Crystal  Symmetry  System  Method  Remark  Result
Sr2HfRuO6  I4/m  under biaxial strain of +2% in the (100) plane, other dimensions fixed  SevenNet-0 (machine-learned potential)  -  energy relative to the unstrained cell 11.41 meV/atom; mean in-plane stress, positive in tension 6.610 GPa
BaSr2Sn3O9  P4/mmm  +0.8% equibiaxial strain in (001)  PBEsol  -  energy relative to the unstrained cell 1.590 meV/atom; mean in-plane stress, positive in tension 2.574 GPa
Ir3AgCu4Al8  Cm  +1% equibiaxial strain in (100)  PET-OMAD-S (machine-learned potential)  -  energy relative to the unstrained cell 2.287 meV/atom; mean in-plane stress, positive in tension 2.480 GPa
Ba2HgCuO4  P4/mmm  under biaxial strain of +2.4% in the (100) plane, other dimensions fixed  PBEsol  doubtful  energy relative to the unstrained cell 9.167 meV/atom